HfF$_{4}$(100) + 1 HfF$_{4}$ unit, ligand transfer F* + Hhfac → hfac* + HF, which hands hfac to the added Hf atom (originally bonded to 6 F), 1.52 nm^2 surface supercell by transition-state theory on rev-vdW-DF2//r²SCAN+rVV10 (remark: r2SCAN+rVV10 missed its lab check on barriers; a lower path may exist; the products lie above the transition state) -> lg(k/s⁻¹) at 150 °C, reactant already adsorbed 2.7, lg(k/s⁻¹) at 250 °C, reactant already adsorbed 4.7, lg(k/s⁻¹) at 350 °C, reactant already adsorbed 6.0
cubic Sc$_{2}$O$_{3}$ [#206], Cl interstitial by r²SCAN with HSE06 band edges (remark: a lower state may be missing) -> ZPL (e⁻ capture at q = 0) 3.88 eV, E$_{rel}$ (e⁻ capture at q = 0) 1.46 eV, average phonon energy ⟨ħω⟩ for electron trapping at a defect of charge 0 55 meV, lower limit of the Huang-Rhys parameter for electron capture at q = 0 26.4, classical barrier for electron capture by multiphonon emission at a center of charge 0 1.00 eV, emission FWHM at 300 K for electron capture in charge state 0 0.75 eV